[r2SCAN+rVV10] F adatom on Pt(111) (remark: not checked against measurements; the program warned about an electronic state): adatom binding energy relative to the free atom (negative = bound) = -2.954 eV
[HSE06+D3(BJ)//r2SCAN+rVV10] isolated Sb atom on 2×1-reconstructed Si(100) with each dimer atom capped by one H (remark: not checked against measurements): adatom binding energy relative to the free atom (negative = bound) = -2.299 eV
[r2SCAN+rVV10] isolated In atom on 2×1-reconstructed Ge(100) with each dimer atom capped by one H (remark: this method missed its lab check on metal adatoms; may depend on the cell and k-mesh): adatom binding energy relative to the free atom (negative = bound) = -1.142 eV
[RPBE] Cr adatom on Ru(101̄0) (remark: the same calculation in r2SCAN+rVV10 missed its lab check on metal adatoms; the program warned about an electronic state; the slab's magnetism may be an artefact): adatom binding energy relative to the free atom (negative = bound) = -3.194 eV
[r2SCAN+rVV10] Fe adatom on Nb(110) (remark: this method missed its lab check on metal adatoms; functionals disagree on its spin): adatom binding energy relative to the free atom (negative = bound) = -3.863 eV
[RPBE] lone chromium adatom on otherwise adsorbate-free β-Mo₂N(001) (remark: the same calculation in r2SCAN+rVV10 missed its lab check on metal adatoms): adatom binding energy relative to the free atom (negative = bound) = -1.971 eV
[r2SCAN+rVV10] single Pd adatom on a bare TiO₂ anatase (101) slab (remark: this method missed its lab check on metal adatoms): adatom binding energy relative to the free atom (negative = bound) = -2.101 eV
[rev-vdW-DF2] a single P adatom on bare TaC(100) (remark: not checked against measurements): adatom binding energy relative to the free atom (negative = bound) = -4.302 eV
[DFT (PBEsol)] a single Ta adatom on Re(0001) (remark: the same calculation in r2SCAN+rVV10 missed its lab check on metal adatoms): adatom binding energy relative to the free atom (negative = bound) = -7.852 eV
[r2SCAN+rVV10] single Pt atom adsorbed on monolayer 1T-PtS₂ (remark: this method missed its lab check on metal adatoms): adatom binding energy relative to the free atom (negative = bound) = -3.241 eV
[DFT (PBEsol)] In adatom on W(211) (remark: the same calculation in r2SCAN+rVV10 missed its lab check on metal adatoms): adatom binding energy relative to the free atom (negative = bound) = -4.019 eV
[r2SCAN+rVV10] Nb adatom on Al(111) (remark: this method missed its lab check on metal adatoms; functionals disagree on its spin): adatom binding energy relative to the free atom (negative = bound) = -3.654 eV
[DFT (PBEsol)] Cl adatom on Mo(211) (remark: not checked against measurements): adatom binding energy relative to the free atom (negative = bound) = -4.860 eV
[RPBE] isolated Mn adatom on Ta(110) under 1.5% biaxial tensile strain (remark: the same calculation in r2SCAN+rVV10 missed its lab check on metal adatoms): adatom binding energy relative to the free atom (negative = bound) = -3.022 eV
[HSE06+D3(BJ)//r2SCAN+rVV10] single Ti adatom on single-layer WSe₂ with its in-plane lattice constant expanded by 3% in both directions (remark: the same calculation in r2SCAN+rVV10 missed its lab check on metal adatoms): adatom binding energy relative to the free atom (negative = bound) = -1.748 eV
[DFT (PBEsol)] Pt adatom on Mg(0001) (remark: the same calculation in r2SCAN+rVV10 missed its lab check on metal adatoms; the adatom is metastable, as it's lower once it enters or rearranges the surface): adatom binding energy relative to the free atom (negative = bound) = -6.133 eV